DFT results

Compound, Symmetry, Method, Remark, top zone-centre optical mode [1/cm]
BiCa2SbO6, C2/m, DFT-PBEsol, without LO-TO splitting, 666
K2Ba2SbBi, P4mm, PET-OMAD-S (machine-learned potential), without LO-TO splitting, 117